* Sc$_4$Pb$_2$BaO$_9$ (R$\bar{3}$m): mBJ computed band gap 3.33 eV
* Ni$_2$SeS$_3$ (P$\bar{3}$m1), atomically thin sheet, 2-layer-thick film: HISS computed band gap 0.00 eV
* Hf4Ru5Sn (P4/mmm): HSE06 hybrid DFT computed band gap 0.00 eV
* ThCr2Si2-type Rh$_2$SrAs$_2$, (101) slab, 7.6 Å thick: HISS computed band gap 0.00 eV
* Sr2FePtSn6 (Amm2): r2SCAN meta-GGA computed band gap 0.00 eV
* Ga$_2$Ca$_3$O$_6$ (I4/mmm), (101) slab, 11.1 Å thick: DFT (PBEsol) computed band gap 1.79 eV
* ZrSc$_2$O (Cmmm): HSE06 hybrid DFT computed band gap 0.00 eV
* YTlSSe (P63mc): r2SCAN meta-GGA computed band gap 1.65 eV
* In$_2$Ti$_2$N (R$\bar{3}$m), (10$\bar{1}$1) slab, 10.8 Å thick: r2SCAN+rVV10 computed band gap 0.00 eV
* AuY, slab model of the (100) surface, ~11 Å thick: r2SCAN meta-GGA computed band gap 0.00 eV
* VZr$_3$Te$_8$ (R$\bar{3}$m), atomically thin sheet, 2-layer-thick film: HISS computed band gap 0.00 eV
* IrSr$_2$O$_3$, slab model of the (100) surface, ~7 Å thick, indexed on the ordered crystal's axes, outermost Ir replaced by Rh: HSE06 hybrid DFT computed band gap 0.00 eV
* BiSr$_4$Cs$_2$SbO$_{10}$ (C2/m): HSE06 hybrid DFT computed band gap 3.17 eV
* CuPtZr$_4$, slab model of the (100) surface, ~10 Å thick, outermost Zr replaced by Ti: r2SCAN meta-GGA computed band gap 0.00 eV
* NbTaTi$_2$N$_4$ (I4/mmm), (100) slab, 8.6 Å thick: HSE06 hybrid DFT computed band gap 0.00 eV
* CrTi$_4$Ge$_3$ (I4/mcm), (101) slab, 4.4 Å thick: HSE12s computed band gap 0.00 eV